C dangling bond (backed by three C, a C on a Si site of the top layer) with added H near the interface of SiO2 on the polar faces of 4H-SiC (model 4), 4H-SiC(0001) Si-face/SiO2, interface no. 1, 1.1 Å on the semiconductor side | r²SCAN (remark: one site in one model; this method missed its lab check) | bond length C-H (q = 0) 1.093 Å | harmonic C–H stretching wavenumber in charge state 0 3031 cm⁻¹ | anharmonic C-H stretch wavenumber, charge state 0 2902 cm⁻¹ | harmonic vibrational frequency of the C-D stretch, charge 0 2226 cm⁻¹ | anharmonic stretch wavenumber of the C-D bond, charge 0 2156 cm⁻¹